| Formula | Theory | Remark | Log10 of an upper bound on the high-pressure rate constant in s⁻¹ (200 °C) | Log10 of an upper bound on the high-pressure rate constant in s⁻¹ (300 °C) | Log10 of an upper bound on the high-pressure rate constant in s⁻¹ (400 °C) |
|---|---|---|---|---|---|
| gas-phase reaction ZnCl(OSiH3) → ZnCl + OSiH3 | a collision-limit estimate on r²SCAN-D4//PBE0-D3(BJ) | not checked against measurements | -26.9 | -19.1 | -13.6 |
| the gas-phase reaction FeCp(SiH3)(CO)2 → Fe(SiH3)(CO)2 + Cp | a collision-limit estimate on ωB97M(2)//PBE0-D3(BJ) | not checked against measurements; far from the other functionals; a ground state's spin is unsure | -40.5 | -29.8 | -22.2 |
| gas-phase reaction SnH2I2 → SnH2I + I | a collision-limit estimate on ωB97M(2)//PBE0-D3(BJ) | not checked against measurements | -12.1 | -7.1 | -3.5 |
| the gas-phase reaction BiH2(nPr) → BiH2 + nPr | a collision-limit estimate on PBE0-D3(BJ) | not checked against measurements | -1.9 | 1.7 | 4.3 |
| gas-phase reaction ZnCl(OEt) → Zn(OEt) + Cl | a collision-limit estimate on ωB97M(2)//PBE0-D3(BJ) | not checked against measurements | -31.4 | -23.0 | -17.1 |
| gas-phase reaction Si(OMe)3(OPh) → Si(OMe)3 + OPh | a collision-limit estimate on r²SCAN-D4//PBE0-D3(BJ) | not checked against measurements | -26.0 | -17.9 | -12.3 |
| gas-phase reaction BiI2 → BiI + I | a collision-limit estimate on ωB97M-V//PBE0-D3(BJ) | not checked against measurements; spin-orbit coupling is treated only roughly | -0.9 | 1.9 | 3.8 |
| gas-phase reaction ZnCl(NEt2) → ZnCl + NEt2 | a collision-limit estimate on CCSD(T)//PBE0-D3(BJ) | not checked against measurements | -16.0 | -9.9 | -5.7 |